Computed values

We ran scalar-relativistic r2SCAN on an isolated Co⁰–As⁰ atom pair (lowest electronic state found, classical scattering by the repulsive part of the potential, by centre-of-mass energy) (remark: not checked against measurements) and found that its MTCS at 100 eV is 3.58 Å², its MTCS at 300 eV is 2.29 Å², its MTCS at 1000 eV is 1.23 Å² and its MTCS at 3000 eV is 0.618 Å². We ran DFT (r2SCAN) on a V_F center in cubic calcium fluoride (charge +1) (remark: such values missed their lab check, which had only other elements) and found that its initial-state F 1s BE shift vs. the perfect crystal (avg. of 6 atoms, 2.5 Å from defect center) is 0.69 eV, its initial-state Ca 2p BE shift vs. the perfect crystal (avg. of 4 atoms, 2.5 Å from defect center) is 0.42 eV, its initial-state F 1s BE shift vs. the perfect crystal (avg. of 6 atoms, 3.9 Å from defect center) is 0.51 eV and its initial-state F 1s BE shift vs. the perfect crystal (avg. of 2 atoms, 4.8 Å from defect center) is 0.54 eV. We ran HSE06-D3(BJ)//r2SCAN+rVV10 on the reaction NH3(g) → NH2* + H* (dissociative adsorption) at two neighbouring atoms of a step's edge (bare Si and bare Si) on stepped (000-1) surface of 4H-SiC (bilayer step height), all other surface sites capped by H (2.62 nm² cell) (remark: not checked against measurements; a structure isn't fully relaxed; its electronic state is in doubt) and found that its pre-reaction adsorption energy, negative when bound is -1.31 eV and its reaction energy relative to the separated reactants is -3.62 eV. When the reaction Ir(acac)(CO)2* + O* → Ir(acac)(CO)* + CO2* on Ir(111) precovered with 5.0 O per nm² (1.61 nm² cell, acac: acetylacetonate) is calculated with harmonic transition-state theory on r2SCAN+rVV10//rev-vdW-DF2 (remark: the same calculation in rev-vdW-DF2 missed its lab check on clean surfaces' barriers; the barrier may be too high, as the path starts above the reactants' lowest state; the barrier may be too low, as DFT didn't follow the whole path; DFT didn't follow the whole path; may be too fast, as any rise to the separated fragments isn't counted), the log10 of the forward rate constant in site⁻¹ s⁻¹ at 200 °C and unit coverages is -7.3, the log10 of the forward rate constant in site⁻¹ s⁻¹ at 300 °C and unit coverages is -4.1 and the log10 of the forward rate constant in site⁻¹ s⁻¹ at 400 °C and unit coverages is -1.8. When the etch step (*Ge)(*GeH)(*Si)Si(OH) + HF(g) → (*Ge)(*Si)SiF(OH) + *GeH2 (HF breaking the Si-Ge dimer bond) on Si0.5Ge0.5(100) surface with OH on the Si atom and H on the Ge atom of every dimer, on alternating sides of the dimer row (at the Si that starts bonded to O at 1.66, Si at 2.36, Ge at 2.40 and Ge at 2.46 Å, whose 2.46 Å bond breaks, 1.22 nm² cell) is calculated with transition-state theory on r2SCAN+rVV10 (remark: this method missed its lab check on barriers; one random arrangement of the alloy), the common logarithm of the rate in s⁻¹ per empty site for crossing the barrier from the gas at 1 Torr and 250 °C is -6.1, the common logarithm of the rate in s⁻¹ per empty site for crossing the barrier from the gas at 1 Torr and 600 °C is -2.5, the log10 of the forward rate constant (s⁻¹) at 25 °C, starting from the adsorbed reactant is -12.9, the log10 of the forward rate constant (s⁻¹) at 250 °C, starting from the adsorbed reactant is -1.8 and the log10 of the forward rate constant (s⁻¹) at 600 °C, starting from the adsorbed reactant is 4.1. When the reaction OH* + EtOH → OEt* + H2O (EtOH = ethanol) on β-Si3N4(0001) with 6.0 OH/nm² and 6.0 NH/nm² (1.50 nm² cell) is calculated with HSE06-D3(BJ)//r2SCAN+rVV10 (remark: not checked against measurements; the slab has a lower form), the energy change of reaction from isolated reactants to adsorbed products is -0.57 eV, the energy of the separated products relative to the separated reactants is -0.11 eV and the by-product desorption energy is 0.46 eV. When the aqueous equilibrium [Al(H2O)6]³⁺ + P2O7⁴⁻ ⇌ [Al(HP2O7)(OH)(H2O)3]⁻ + 2 H2O (ligand, in any protonation state: pyrophosphate) is calculated with ωB97M-V/C-PCM//B3LYP-D4 with no outer waters (remark: the same calculation in ωB97M-V/SMD missed its lab check), the log10 of the complex formation constant at 25 °C is 73.1. When CCHCHC(C)C adsorbed on the Ru (0001) facet is calculated with optB88-vdW//rev-vdW-DF2 (remark: the same calculation in rev-vdW-DF2 missed its lab check), the formation energy with CH4(g) and H2(g) as reference states is 6.66 eV. When the gas-phase DEA channel Ga(CF3) + e⁻ → Ga⁻ + CF3 is calculated with B2GP-PLYP-D3(BJ)//ωB97X-D3(BJ) (remark: not checked against measurements; an atom's spin-orbit lowering may be too small), the reaction threshold energy from thermochemistry at 0 K is 2.58 eV. We ran DFT (r2SCAN) on an O atom (neighbours Zn at 1.98 Å (which has 4 O), In at 2.05 Å (5 O), In at 2.05 Å (2 O); 3.23 Å from the defect) at an O vacancy holding one H (charge 0; as H on metal; the missing O was bonded to 2 In and 1 Ga; nearest metals Ga at 1.8 Å, In at 2.0 Å, In at 3.0 Å, Zn at 3.1 Å and In at 3.8 Å) in a-InGaZnO4 at a low density of 4.75 g/cm³ (remark: not checked against measurements; a learned potential made the glass; this form is never the stable one in HSE06) and found that its ¹⁷O Fermi contact term is -50.6 MHz, its smallest-magnitude principal value of the ¹⁷O hyperfine tensor is -29.4 MHz, its ¹⁷O hyperfine coupling Ayy (intermediate-magnitude principal value) is -31.2 MHz and its largest-magnitude principal value of the ¹⁷O hyperfine tensor is -91.3 MHz. When an isolated pair of neutral Si and Ru atoms (lowest electronic state found, relative to the separate atoms) is calculated with scalar-relativistic MP2 (remark: not checked against measurements), the E_int at R = 0.5 Å is 1157.1 eV, the E_int at R = 0.6 Å is 659.4 eV, the E_int at R = 0.7 Å is 400.7 eV, the E_int at R = 0.8 Å is 251.3 eV, the E_int at R = 0.9 Å is 157.6 eV and the E_int at R = 1 Å is 96.41 eV. When N on O's site next to a vacancy of O in rutile SnO2 (P42/mnm) (charge +2, spin 1/2, about C2v symmetry, nucleus: O with 3 Sn at 2.04 to 2.07 Å, 3.45 Å from the atom with the most spin, mean of 2 alike) is calculated with r2SCAN on HSE06 geometries, the electric quadrupole interaction constant eQV_zz/h of O-17 is 6.25 MHz and the integrated spin magnetization in the atom's Voronoi volume is 0.003 electrons. When the elementary step cyclo[CH(SiCl)CHCHCHCH]* → C5H5* + SiCl* on TiSi(210) (Si termination, cell axes b < c < a) is calculated with rev-vdW-DF2 (remark: not checked against measurements), the energy of reaction with all species adsorbed separately is -0.24 eV. When normal Si-Si bond near the interface between Si(001) and Si4O5N2 (1.0 Å into the Si from interface 1) is calculated with TASK (remark: one site in one model; shallow levels aren't counted), the charge state of lowest formation energy over the whole Si band gap is 0.00 e. When N2 adsorbed on a freestanding MoS2 monolayer with one S vacancy per 16 top-layer S sites (coverage 0.72 per nm², intact) is calculated with ωB97M-V//r2SCAN+rVV10 (remark: not checked against measurements), the binding energy to the surface (negative if bound) is -0.17 eV. We ran binary-encounter-Bethe (BEB) theory on Hartree-Fock orbitals with an ωB97M-V threshold on gaseous Pt(PF3)3 (name: tris(trifluorophosphine)platinum) (remark: not checked against measurements; Hartree-Fock's electronic state may differ from DFT's) and found that its total electron impact ionisation cross-section at 70 eV is 18.8 Å², its total electron impact ionisation cross-section at 100 eV is 19.9 Å², its total electron impact ionisation cross-section at 200 eV is 18.0 Å², its total electron impact ionisation cross-section at 500 eV is 11.8 Å² and its total electron impact ionisation cross-section at 1000 eV is 7.45 Å². We ran transition-state theory on RPBE with PBEsol's prefactor on an isolated W adatom at the A-type step (square microfacet) of Pt(111) (remark: the same calculation in r2SCAN+rVV10 missed its lab check on barriers; the adatom is metastable, as it's lower once it enters or rearranges the surface) and found that its rate constant k(25 °C) per path for descent of the step by hopping is 7.5e-10 s⁻¹, its rate constant k(100 °C) per path for descent of the step by hopping is 1.7e-05 s⁻¹, its rate constant k(250 °C) per path for descent of the step by hopping is 1.6 s⁻¹ and its rate constant k(400 °C) per path for descent of the step by hopping is 950 s⁻¹. We ran r2SCAN+rVV10 on a single Ru adatom on α-cristobalite SiO2(101) with 4.9 single silanols per nm² (unreacted with the surface) (remark: this method missed its lab check; may include a change of the surface itself; rests on an intact structure that is metastable against reacting with the surface) and found that its −E_ads, relative to the free atom (positive for stable adsorption) is 0.76 eV. We ran rev-vdW-DF2 on the elementary step C2H6* → C2H5* + H* at the Hf/N-terminated (100) surface of HfN (remark: not checked against measurements; the program warned about an electronic state) and found that its energy of reaction with all species adsorbed separately is -0.14 eV. We ran r2SCAN with HSE06 band edges on a Sb_Zr center in ordered Hf0.5Zr0.5O2 (No. 65) (in the growth that favours it most, with chemical potentials relative to the elements of -0.57 eV for Sb and -7.32 eV for Zr) (remark: the host itself is unstable; the chemical potentials are unsure; not checked against measurements) and found that its formation energy E_f of the defect with charge +1 for a Fermi level at the top of the valence band is -2.87 eV, its formation energy E_f of the defect with charge 0 for a Fermi level at the top of the valence band is 0.93 eV, its formation energy E_f of the defect with charge -1 for a Fermi level at the top of the valence band is 3.97 eV and its formation energy with the Fermi level at midgap is -0.22 eV. When gaseous InCl2(NC4H8) (name: dichloro(pyrrolidino)indium) is calculated with ωB97M-V without VV10//ωB97X-D3(BJ) (remark: not checked against measurements), the isotropic static electronic polarizability is 17.6 Å3. When pyrite-type RhSe2 (Pa-3) (r2SCAN structure) is calculated with DFT-PBEsol, the resistivity–mean free path product, constant-λ approximation is 12.3 ×10⁻¹⁶ Ω m². We ran DFT (r2SCAN) on a Zn atom (bonded to 4 O; to 5 O without the defect; 2.53 Å from the defect) at an O vacancy (charge +2; the missing O was bonded to 2 In, 1 Ga and 1 Zn; nearest metals In at 2.1 Å, Ga at 2.2 Å, Zn at 2.5 Å, Zn at 3.6 Å and In at 3.6 Å) in amorphous oxide with a metal composition of In:Ga:Zn = 1:3:2 (remark: such values missed their lab check; a learned potential made the glass) and found that its C_Q (e²qQ/h) of ⁶⁷Zn is 17.5 MHz and its EFG asymmetry parameter η is 0.57. When the gas-phase dissociation WCl5(OiPr) → WCl4(OiPr) + Cl is calculated with r2SCAN-D4//ωB97X-D3(BJ) (remark: not checked against measurements), the ΔE_diss(0 K) is 2.64 eV.